Calculated properties

bare W(110), isopropoxodimethylaluminium adsorbed on a full inhibitor layer of bis(dimethylamino)dimethylsilane (bound by SiMe2(NMe2)2 → SiC4H12N* + C2H6N*; 1.3 per nm²), 1.48 nm² cell, gas at 10 Pa
functional: transition-state theory on r2SCAN+rVV10
remark: not checked against measurements; with estimated vibrations
lg θ_eq for molecular adsorption at 250 °C, with no reactions considered: -8.2

TS2 of the aqueous SiF₃-OSi(OH)F₂ + HF + H₃O⁺ reaction (Si–O cleavage, cluster model of SiO₂), 3 further explicit waters, etchant at 1 mol/L, its parts already together, associative path; at this point: Si-O forms
functional: ωB97M-V/SMD//B3LYP-D4
Si-O WBO (bond to leaving group): 0.61
net atomic charge of the silicon centre from intrinsic atomic orbitals: 2.05 e
IAO atomic charge on the departing O atom: -1.02 e
Wiberg index of the developing Si···O bond: 0.07